the gas-phase protolysis Si(CH3)2(N(CH3)2)(NH2) + NH3 → Si(CH3)(N(CH3)2)(NH2)2 + CH4 by ωB97M-V//ωB97X-D3(BJ) → reaction enthalpy at 298 K -69.3 kJ/mol, Gibbs energy of reaction at 100 °C and 1 bar -63.9 kJ/mol, Gibbs energy of reaction at 200 °C and 1 bar -62.5 kJ/mol, Gibbs energy of reaction at 300 °C and 1 bar -61.0 kJ/mol, Gibbs energy of reaction at 400 °C and 1 bar -59.6 kJ/mol
gas-phase reaction of Mo(CO)5 with H2S giving the oxidative-addition product MoH(SH)(CO)5 by PBE0-D3(BJ)//ωB97X-D3(BJ) (remark: the same calculation in ωB97M-V missed its lab check on transition metals' reaction enthalpies; the path may end in a higher isomer of the product) → reaction enthalpy at 298 K -36.3 kJ/mol
exchange reaction SnH(CH3)3(g) + SiH4(g) → SnH2(CH3)2(g) + SiH3CH3(g) by PW6B95-D3(BJ)//ωB97X-D3(BJ) (remark: not checked against measurements) → reaction enthalpy at 298 K -17.2 kJ/mol
insertion channel of the gas-phase SiH2 + W(CH3)6 reaction leading to W(SiH2CH3)(CH3)5 by PW6B95-D3(BJ)//ωB97X-D3(BJ) (remark: the same calculation in ωB97M-V missed its lab check on transition metals' reaction enthalpies) → reaction enthalpy at 298 K -288.9 kJ/mol
gas-phase silylation Co(acac)2 + Si2H6 → Co(SiH3)(acac) + SiH3OC(CH3)(CHC(CH3)(O)), acac: acetylacetonate by PW6B95-D3(BJ)//ωB97X-D3(BJ) (remark: not checked against measurements) → reaction enthalpy at 298 K 131.5 kJ/mol
oxygen-transfer redox reaction RhH(CO)3(g) + N2O(g) → RhH(O)(CO)3(g) + N2(g) by PBE0-D3(BJ)//ωB97X-D3(BJ) (remark: the same calculation in ωB97M-V missed its lab check on transition metals' reaction enthalpies; a species has a lower, rearranged form) → reaction enthalpy at 298 K 38.8 kJ/mol
the gas-phase oxidative addition IrCl(CO)3 + HI → IrHClI(CO)3 by PBE0-D3(BJ)//ωB97X-D3(BJ) (remark: the same calculation in ωB97M-V missed its lab check on transition metals' reaction enthalpies; the path may end in a higher isomer of the product) → reaction enthalpy at 298 K -69.9 kJ/mol
insertion channel of the gas-phase SiHCl + CuCl reaction leading to Cu(SiHCl2) by PW6B95-D3(BJ)//ωB97X-D3(BJ) (remark: the same calculation in ωB97M-V missed its lab check on transition metals' reaction enthalpies) → reaction enthalpy at 298 K -227.8 kJ/mol
exchange reaction RhF6(g) + Zn(C2H5)2(g) → Rh(C2H5)F5(g) + Zn(C2H5)F(g) by PW6B95-D3(BJ)//ωB97X-D3(BJ) (remark: not checked against measurements; a species has a lower, rearranged form; a species is a high-lying quartet, not what would really form) → reaction enthalpy at 298 K -251.6 kJ/mol
gas-phase reaction SiClI2CH3 + HI → SiClI3 + CH4 by CCSD(T)//ωB97X-D3(BJ) → reaction enthalpy at 298 K -55.5 kJ/mol
the gas-phase protolysis Pt(NH2)Cl(CO)2 + NH3 → Pt(NH2)2(CO)2 + HCl by r2SCAN-D4//ωB97X-D3(BJ) (remark: the same calculation in ωB97M-V missed its lab check on transition metals' reaction enthalpies) → reaction enthalpy at 298 K 86.8 kJ/mol
gas-phase ligand exchange Co(Me-amd)2 + SiH2Cl2 → Co(Me-amd)Cl + SiH2ClN(C(CH3)(NCH3))(CH3), Me-amd: N,N'-dimethylacetamidinate by PW6B95-D3(BJ)//ωB97X-D3(BJ) (remark: not checked against measurements) → reaction enthalpy at 298 K -27.6 kJ/mol
gas-phase reaction Zr(NH2)3Cl + NH3 → Zr(NH2)4 + HCl by CCSD(T)//ωB97X-D3(BJ) (remark: the same calculation in ωB97M-V missed its lab check on transition metals' reaction enthalpies) → reaction enthalpy at 298 K 110.7 kJ/mol
gas-phase oxidative addition IrCp(CO) + GeH4 → IrH(GeH3)Cp(CO) by r2SCAN-D4//ωB97X-D3(BJ) (remark: the same calculation in ωB97M-V missed its lab check on transition metals' reaction enthalpies; strong spin-orbit coupling is left out) → reaction enthalpy at 298 K -282.2 kJ/mol
gas-phase ligand exchange Ti(N(CH3)2)3Cp + AlCl3 → Ti(N(CH3)2)2CpCl + Al(N(CH3)2)Cl2 by PBE0-D3(BJ)//ωB97X-D3(BJ) (remark: not checked against measurements) → reaction enthalpy at 298 K -56.2 kJ/mol
gas-phase reaction of Mo(CH2CHCHCH2)2 with H2 giving the oxidative-addition product MoH2(CH2CHCHCH2)2 by PBE0-D3(BJ)//ωB97X-D3(BJ) (remark: the same calculation in ωB97M-V missed its lab check on transition metals' reaction enthalpies) → reaction enthalpy at 298 K -107.0 kJ/mol
gas-phase reaction WBr4F + HF → WBr3F2 + HBr by ωB97M-V//ωB97X-D3(BJ) (remark: this method missed its lab check on transition metals' reaction enthalpies; strong spin-orbit coupling is left out) → reaction enthalpy at 298 K -21.2 kJ/mol, Gibbs energy of reaction at 100 °C and 1 bar -23.4 kJ/mol, Gibbs energy of reaction at 200 °C and 1 bar -24.2 kJ/mol, Gibbs energy of reaction at 300 °C and 1 bar -25.0 kJ/mol, Gibbs energy of reaction at 400 °C and 1 bar -25.8 kJ/mol
the gas-phase protolysis Sn(NH2)Cl + NH3 → Sn(NH2)2 + HCl by PBE0-D3(BJ)//ωB97X-D3(BJ) → reaction enthalpy at 298 K 104.5 kJ/mol
gas-phase reaction WO2(OH)Cl + H2O → WO2(OH)2 + HCl by PBE0-D3(BJ)//ωB97X-D3(BJ) (remark: the same calculation in ωB97M-V missed its lab check on transition metals' reaction enthalpies) → reaction enthalpy at 298 K 21.2 kJ/mol
the gas-phase protolysis Rh(EtCp)(CO)2 + PH3 → Rh(PH2)(CO)2 + EtCpH, EtCpH: 1-ethylcyclopentadiene by ωB97M-V//ωB97X-D3(BJ) (remark: this method missed its lab check on transition metals' reaction enthalpies) → reaction enthalpy at 298 K 145.6 kJ/mol, Gibbs energy of reaction at 100 °C and 1 bar 129.1 kJ/mol, Gibbs energy of reaction at 200 °C and 1 bar 124.3 kJ/mol, Gibbs energy of reaction at 300 °C and 1 bar 119.5 kJ/mol, Gibbs energy of reaction at 400 °C and 1 bar 114.7 kJ/mol
gas-phase reaction of Pt(CH3)2 with GeH4 giving the oxidative-addition product PtH(GeH3)(CH3)2 by r2SCAN-D4//ωB97X-D3(BJ) (remark: the same calculation in ωB97M-V missed its lab check on transition metals' reaction enthalpies; a species has a lower, rearranged form; the bond is only partly broken in the product) → reaction enthalpy at 298 K -85.4 kJ/mol
the gas-phase protolysis Ni(acac)2 + (CH3)3CNH2 → Ni((CH3)3CNH)(acac) + Hacac, Hacac: acetylacetone (enol), acac: acetylacetonate by r2SCAN-D4//ωB97X-D3(BJ) (remark: the same calculation in ωB97M-V missed its lab check on transition metals' reaction enthalpies; a ground state's spin is unsure) → reaction enthalpy at 298 K 102.3 kJ/mol
gas-phase reaction Zn(C2H5)2 → ZnH(C2H5) + C2H4 by CCSD(T)//PBE0-D3(BJ) (remark: the same calculation in ωB97M-V missed its lab check) → reaction enthalpy at 298 K 105.9 kJ/mol
exchange reaction SnCl2(g) + AlH(CH3)2(g) → SnHCl(g) + Al(CH3)2Cl(g) by PBE0-D3(BJ)//ωB97X-D3(BJ) (remark: not checked against measurements) → reaction enthalpy at 298 K -22.5 kJ/mol